[harmonic transition-state theory on rev-vdW-DF2] the reaction CH3C(C)CHC(CH3)CH2O* + O* → CH3C(C)CHC(CH3)CHO* + OH* on Ru(10-11) (remark: this method missed its lab check on barriers): log10 of the forward reaction rate per site in s⁻¹ at unit coverages and 200 °C = -0.6, log10 of the forward reaction rate per site in s⁻¹ at unit coverages and 300 °C = 1.9, log10 of the forward reaction rate per site in s⁻¹ at unit coverages and 400 °C = 3.7, 300 °C reverse rate constant per site at unit coverages, log10(k/s⁻¹) = -0.8
[harmonic transition-state theory on rev-vdW-DF2] the reaction CH3C(O)2CHC(CH)O* → CH3C(O)2CHC(C)O* + H* on Mo(110) (remark: this method missed its lab check on barriers): log10 of the forward rate constant in s⁻¹ at 200 °C = 5.1, log10 of the forward rate constant in s⁻¹ at 300 °C = 6.6, log10 of the forward rate constant in s⁻¹ at 400 °C = 7.6, 300 °C reverse rate constant per site at unit coverages, log10(k/s⁻¹) = 3.2